Simulation summary

r²SCAN gives the (0 2 1) surface plane of Pb5Zr2Ti3O15 (#25) a surface energy σ of 1.00 J m-2.

r²SCAN predicts that BaSeO3 (#11) has a conduction-band effective mass of 1.49 m₀.

r²SCAN predicts that the (0 0 1) surface plane of Ag3AsS4 (#121) has a surface energy σ of 0.26 J m-2.

r²SCAN, for its lowest face predicts that NiAs2O6 (#162) has a specific surface energy of 0.90 J m-2 and an ionization potential of the surface of 6.57 eV.

r²SCAN gives Hf6FeAl2 (#189) a modulus of rigidity of 65 GPa and a Young modulus of 164 GPa.

r²SCAN predicts that MnMo17N36 (#8) has an E_form of -0.36 eV/atom.

r²SCAN gives the (2 1 1) surface plane of NbMo (#221) a surface energy σ of 3.01 J m-2.

evGW0 predicts that C2HN7O6 (#14) has a calculated Eg of 7.35 eV.

r²SCAN predicts that ZrRh3Ge2 (#194) has a mass density of 9.87 g/cm³, an energy relative to competing phases of -5 meV per atom, a crystal binding energy relative to isolated atoms of 5.77 eV/atom and a D(EF) of 0.29 per eV per atom.

r²SCAN gives Ba24CrSn7O40 (I-4) a mass density of 5.86 g/cm³, an energy relative to competing phases of 81 meV per atom and a crystal binding energy relative to isolated atoms of 5.20 eV/atom.

r²SCAN+rVV10 predicts that the (0 0 1) surface plane of Ca2SbH (#129) has a semi-local DFT electron affinity (EA) of 2.49 eV and a semilocal IP of 3.24 eV.

r²SCAN predicts that TaCo3Ga2 (#164) has a volume per atom of 12.5 Å3/atom.